compound & space group & system & theory & remark & result \\
\hline
hexagonal zinc oxide (ZnO) & P6$_{3}$mc, hexagonal & WZ, (11$\bar{2}$0)[0001] shear loading, other σ$_{ij}$ = 0 & DFT-r2SCAN & - & volumetric strain at a shear strain of 21% -2.0 %; volumetric strain at a shear strain of 24.5% -2.9 % \\
cubic indium phosphide (InP) & F$\bar{4}$3m, cubic & tensile loading in the [210] direction, uniaxial stress state & DFT-r2SCAN & - & volumetric strain at a tensile strain of 1% 0.4 %; volumetric strain at a tensile strain of 2.5% 0.9 %; volumetric strain at a tensile strain of 5% 1.9 %; volumetric strain at a tensile strain of 7.5% 2.8 %; volumetric strain at a tensile strain of 10% 3.7 %; volumetric strain at a tensile strain of 12.5% 4.5 % \\
cubic iridium (Ir) & Fm$\bar{3}$m, cubic & pure shear stress on the (111) plane in the [1$\bar{1}$0] direction & DFT-r2SCAN & past the first instability in r2SCAN & volumetric strain at a shear strain of 12.2% 0.9 %; volumetric strain at a shear strain of 14% 1.1 %; volumetric strain at a shear strain of 15.8% 1.4 %; volumetric strain at a shear strain of 17.5% 1.7 % \\
Co & P63/mmc & in compression along [10-10], other stresses relaxed & DFT-PBEsol & - & relative volume change at 0.8% compressive strain -0.3 %; relative volume change at 2% compressive strain -0.8 %; relative volume change at 4% compressive strain -1.5 %; relative volume change at 6% compressive strain -2.0 %; relative volume change at 8% compressive strain -2.0 %; relative volume change at 8.4% compressive strain -2.0 % \\
hexagonal aluminum nitride (AlN) & P6$_{3}$mc, hexagonal & wurtzite, (0001)[1$\bar{1}$00] shear at a fixed hydrostatic pressure of 4 GPa, other stress components relaxed, stress and strain relative to the hydrostatic state & DFT-r2SCAN & - & volumetric strain at a shear strain of 1.4% 0.0 %; volumetric strain at a shear strain of 3.5% 0.0 %; volumetric strain at a shear strain of 7% 0.0 %; volumetric strain at a shear strain of 10.5% -0.1 %; volumetric strain at a shear strain of 14% -0.3 %; volumetric strain at a shear strain of 17.5% -0.6 % \\
hexagonal tantalum nitride (TaN) & P$\bar{6}$m2, hexagonal & structure type WC, shear plane (0001), shear direction [1$\bar{1}$00], constant 4 GPa confining pressure, otherwise relaxed, stress and strain zeroed after hydrostatic loading & DFT-r2SCAN & - & volumetric strain at a shear strain of 17.5% 2.4 %; volumetric strain at a shear strain of 19.2% 2.9 %; volumetric strain at a shear strain of 21% 3.4 % \\
NiSi & Pnma & MnP-type structure, axes b < a < c, in shear on (010) along [001], other stresses relaxed & DFT-r2SCAN & - & volumetric strain at a shear strain of 1.4% 0.0 %; volumetric strain at a shear strain of 3.5% 0.1 %; volumetric strain at a shear strain of 7% 0.3 %; volumetric strain at a shear strain of 8.8% 0.6 %; volumetric strain at a shear strain of 10.5% 0.9 %; volumetric strain at a shear strain of 11.2% 1.1 % \\
tetragonal tungsten disilicide (WSi$_{2}$) & I4/mmm, tetragonal & C11b-type, sheared along [110] on the (001) plane, remaining stresses relaxed to zero & DFT-r2SCAN & - & volumetric strain at a shear strain of 1.4% 0.0 %; volumetric strain at a shear strain of 3.5% 0.1 %; volumetric strain at a shear strain of 7% 0.4 %; volumetric strain at a shear strain of 10.5% 0.8 %; volumetric strain at a shear strain of 14% 1.4 %; volumetric strain at a shear strain of 17.5% 2.2 % \\